{"compound": "In2Ga5Sb7", "space_group": "R3m", "method": "r²SCAN", "atomic volume [Å³ per atom]": 30.7}
{"compound": "wolframite-type InVO4", "space_group": "P2/c", "system": "-1.5% biaxial strain in the (001) plane", "method": "BEEF-vdW", "calculated electronic band gap [eV]": 1.55}
{"compound": "cubic AsCuRh", "space_group": "F-43m", "method": "PET-OMat-S (machine-learned potential)", "lowest optical-branch frequency at the BZ center (negative for an imaginary mode) [1/cm]": 151.4}
{"compound": "tetragonal PtTa", "space_group": "P4/nmm", "method": "r²SCAN", "ρ_0λ within the basal plane [10⁻¹⁶ Ω m²]": 10.43, "ρλ figure of merit for c-axis transport [10⁻¹⁶ Ω m²]": 19.78}
{"compound": "TaAgZnIn", "space_group": "P4mm", "system": "on the lattice of ZrAgZnIn", "method": "HSE06", "lowest optical-branch frequency at the BZ center (negative for an imaginary mode) [1/cm]": 64.38}
{"compound": "tetragonal Fe2NVZn", "space_group": "P4/mmm", "method": "r²SCAN", "remark": "not the ground state", "lowest optical-branch frequency at the BZ center (negative for an imaginary mode) [1/cm]": 138.8}
{"compound": "Rb4KH5", "space_group": "R-3m", "system": "-2% biaxial strain in the (0001) plane", "method": "r²SCAN", "a-axis lattice constant [Å]": 4.111, "unit-cell parameter c [Å]": 52.13, "ρ_calc [g/cm^3]": 2.521, "mean NN distance [Å]": 2.931, "shortest K–X distance (X in the first shell) [Å]": 2.864, "maximum distance from K to its first-shell neighbors [Å]": 2.864}
{"compound": "tetragonal AlFe2Si", "space_group": "P4/mmm", "system": "(100) plane strained biaxially by -3.6%", "method": "PBEsol+DMFT", "largest long-lived d-shell local moment in the paramagnetic state [μ_B]": 0.200, "largest equal-time local magnetic moment of any d shell [μ_B]": 1.576, "quasiparticle mass enhancement 1/Z": 1.376}
{"compound": "trigonal S2SeTeZr2", "space_group": "P3m1", "method": "BEEF-vdW", "formation energy per atom [eV/atom]": -1.35}
{"compound": "rhombohedral F3NO4Sn3", "space_group": "R3", "method": "vdW-DF2", "atomic volume [Å³ per atom]": 19.0}
{"compound": "tetragonal CaNPt", "space_group": "P4_2/mmc", "system": "(110) plane strained biaxially by +4.5%", "method": "optB88-vdW", "calculated electronic band gap [eV]": 0.00}
{"compound": "trigonal Nb2C (niobium subcarbide)", "space_group": "P-31m", "system": "keeping the W2C lattice", "method": "LDA", "calculated electronic band gap [eV]": 0.00, "measured": "unstrained NbC0.5 (alloy, orthorhombic): band gap 0 eV (a metal, no gap)"}